Simulation summary

transition-state theory on optB88-vdW//r2SCAN+rVV10 gives tricarbonyl(2,3-dimethylbutadiene)ruthenium adsorbed on hydroxylated m-HfO$_2$($\bar{1}$11) (2.3 terminal OH/nm², 2.3 bridging OH/nm²) (supercell area of 1.31 nm²) (remark: not checked against measurements) an Arrhenius activation energy for molecular desorption (250 °C) of 0.97 eV, a log10 of the first-order rate constant for molecular desorption in s⁻¹ at 150 °C of 7.3, a log10 of the first-order rate constant for molecular desorption in s⁻¹ at 250 °C of 9.5, a log10 of the first-order rate constant for molecular desorption in s⁻¹ at 350 °C of 11.0 and a log10 of the first-order rate constant for molecular desorption in s⁻¹ at 450 °C of 12.1.
r2SCAN+rVV10 predicts that the reaction C2H5S2* → C2H4 + HS* + S* at a full inhibitor layer of 1,2-ethanedithiol (bound by ethanedithiol → C2H5S2* + ½ H2; 3.2 per nm²) on bare Ru(0001) (1.57 nm² cell) has a Bader charge of the reacting C atom at the transition state of -0.04 e.